Crystal  Symmetry  System  Functional  Result
AsMgNi2 (010)  Cmcm  4.8 Å thick  PBEsol+DMFT  largest long-lived d-shell local moment in the paramagnetic state 0.051 μB; largest instantaneous d-shell magnetic moment 0.923 μB; mass enhancement factor 1.202
C2NbV2  R-3m  -  PBEsol+DMFT  largest long-lived d-shell local moment in the paramagnetic state 0.120 μB; largest instantaneous d-shell magnetic moment 1.769 μB
TiW2  I4/mmm  -  PBEsol+DMFT  largest long-lived d-shell local moment in the paramagnetic state 0.095 μB; largest instantaneous d-shell magnetic moment 1.596 μB; mass enhancement factor 1.046
α-SnO  P4/nmm  Co substituting for Sn, 1 in 16  PBEsol+DMFT  largest long-lived d-shell local moment in the paramagnetic state 2.873 μB; largest instantaneous d-shell magnetic moment 2.907 μB
Au2NiZn (110)  P4mm  4.0 Å thick  PBEsol+DMFT  largest long-lived d-shell local moment in the paramagnetic state 0.313 μB; largest instantaneous d-shell magnetic moment 0.968 μB; mass enhancement factor 1.864
LaCoNi  P-6m2  -  PBEsol+DMFT  largest long-lived d-shell local moment in the paramagnetic state 0.448 μB; largest instantaneous d-shell magnetic moment 1.500 μB
FeZn2  I4_1/amd  -  PBEsol+DMFT  largest long-lived d-shell local moment in the paramagnetic state 1.583 μB; largest instantaneous d-shell magnetic moment 2.123 μB; mass enhancement factor 4.891
CoMnRuSi (110)  F-43m  4.0 Å thick  PBEsol+DMFT  largest long-lived d-shell local moment in the paramagnetic state 3.525 μB; largest instantaneous d-shell magnetic moment 3.695 μB